DFT results

Sn2Ge2SeS2Te [Pm], +1.6% uniaxial strain along [001] by PBE0@PBE -> calculated direct gap E_g,dir 1.583 eV
GaAlAs2 [Pmn2_1] by HSE06@PBE -> calculated direct gap E_g,dir 1.959 eV
WMoO6 [P4mm] by vdW-DF2 (remark: doubtful: the gap is so narrow that the bands may be crossed or inverted) -> calculated direct gap E_g,dir 0.056 eV
GeSSe, sheet by RPBE+D3 -> calculated direct gap E_g,dir 0.757 eV